{"formula": "Al5 Cu5 Sc2", "sg": "Pmmm, #47", "xc": "r2SCAN, with independent particles", "Im(ñ) of the film at 365 nm": 3.00, "optical constant n of the film at a wavelength of 365 nm": 2.64}
{"formula": "K2 Ni5 Si4", "sg": "C2/m, #12", "xc": "r2SCAN, with independent particles", "Im(ñ) of the film at 365 nm": 1.76, "optical constant n of the film at a wavelength of 365 nm": 1.76}
{"formula": "As1 Pd4", "sg": "P4̄2₁c, #114", "xc": "r2SCAN, with independent particles", "Im(ñ) of the film at 365 nm": 2.29, "optical constant n of the film at a wavelength of 365 nm": 2.09}
{"formula": "LaZnSbO", "sg": "P4/nmm", "xc": "r2SCAN with the gap of HSE06, with independent particles", "Im(ñ) of the film at 365 nm": 1.92, "optical constant n of the film at a wavelength of 365 nm": 4.59}
{"formula": "NbNiP", "sg": "Pnma", "xc": "r2SCAN+rVV10, with independent particles", "Im(ñ) of the film at 365 nm": 2.50, "optical constant n of the film at a wavelength of 365 nm": 3.03}
{"formula": "Al4 C4 Zr1", "sg": "P3̄m1, #164", "xc": "r2SCAN, with independent particles", "Im(ñ) of the film at 365 nm": 0.51, "optical constant n of the film at a wavelength of 365 nm": 2.89}
{"formula": "FeNbTe3", "sg": "P21/m", "xc": "r2SCAN with the gap of HSE06, with independent particles", "Im(ñ) of the film at 365 nm": 1.76, "optical constant n of the film at a wavelength of 365 nm": 2.59}
{"formula": "ordered InSb₀.₅As₀.₅", "sg": "I4̄2d, #122", "xc": "r2SCAN+rVV10 with the gap of HSE06, with independent particles", "Im(ñ) of the film at 365 nm": 1.47, "optical constant n of the film at a wavelength of 365 nm": 3.44}
{"formula": "In3 Ru1 Y4", "sg": "Im3̄m, #229", "xc": "r2SCAN, with independent particles", "Im(ñ) of the film at 365 nm": 2.95, "optical constant n of the film at a wavelength of 365 nm": 2.26}
{"formula": "Y3GaO6", "sg": "Cmc21", "xc": "r2SCAN with the gap of HSE06, with independent particles", "Im(ñ) of the film at 365 nm": 0.00, "optical constant n of the film at a wavelength of 365 nm": 1.99}
{"formula": "ZrVF6", "sg": "Fm-3m", "xc": "r2SCAN with the gap of HSE06, with independent particles", "Im(ñ) of the film at 365 nm": 0.93, "optical constant n of the film at a wavelength of 365 nm": 2.06}
{"formula": "L12 VPd₃", "xc": "r2SCAN, with independent particles", "Im(ñ) of the film at 365 nm": 3.50, "optical constant n of the film at a wavelength of 365 nm": 2.42}
{"formula": "Ti4CNS2", "sg": "P-3m1", "xc": "r2SCAN, with independent particles", "Im(ñ) of the film at 365 nm": 1.65, "optical constant n of the film at a wavelength of 365 nm": 2.47}
{"formula": "Zr2CN", "sg": "R-3m", "xc": "r2SCAN, with independent particles", "Im(ñ) of the film at 365 nm": 1.30, "optical constant n of the film at a wavelength of 365 nm": 2.78}
{"formula": "Cd1 Mg1 Rh1", "sg": "P2₁/c, #14", "xc": "r2SCAN, with independent particles", "Im(ñ) of the film at 365 nm": 2.50, "optical constant n of the film at a wavelength of 365 nm": 2.31}
{"formula": "Nd2 P1 Pt3", "sg": "Fmmm, #69", "xc": "r2SCAN, with independent particles", "Im(ñ) of the film at 365 nm": 2.32, "optical constant n of the film at a wavelength of 365 nm": 2.31}
{"formula": "Co8 Mn1", "sg": "I4/mmm, #139", "xc": "r2SCAN, with independent particles", "Im(ñ) of the film at 365 nm": 3.29, "optical constant n of the film at a wavelength of 365 nm": 2.16}
{"formula": "BiGaTeO6", "sg": "P-31c", "xc": "r2SCAN with the gap of HSE06, with independent particles", "Im(ñ) of the film at 365 nm": 0.00, "optical constant n of the film at a wavelength of 365 nm": 2.29}
{"formula": "B2 Cr1 Ir2 Ti1", "sg": "P6̄2m, #189", "xc": "r2SCAN, with independent particles", "Im(ñ) of the film at 365 nm": 3.25, "optical constant n of the film at a wavelength of 365 nm": 3.21}
{"formula": "As2 Cu1 In3 Se2", "sg": "P4̄m2, #115", "xc": "r2SCAN+rVV10, with independent particles", "Im(ñ) of the film at 365 nm": 1.26, "optical constant n of the film at a wavelength of 365 nm": 3.19}
{"formula": "F6 Li1 Sr1 V1", "sg": "P3̄1c, #163", "xc": "r2SCAN with the gap of HSE06, with independent particles", "Im(ñ) of the film at 365 nm": 0.00, "optical constant n of the film at a wavelength of 365 nm": 1.46}
{"formula": "Ti₂InN MAX phase", "xc": "r2SCAN+rVV10, with independent particles", "Im(ñ) of the film at 365 nm": 2.12, "optical constant n of the film at a wavelength of 365 nm": 2.49}
{"formula": "Mg1 Sc2 Th1", "sg": "P4/mmm, #123", "xc": "r2SCAN, with independent particles", "Im(ñ) of the film at 365 nm": 2.78, "optical constant n of the film at a wavelength of 365 nm": 1.38}
{"formula": "Al6 Fe5", "sg": "I4/mmm, #139", "xc": "r2SCAN+rVV10, with independent particles", "Im(ñ) of the film at 365 nm": 2.02, "optical constant n of the film at a wavelength of 365 nm": 2.87}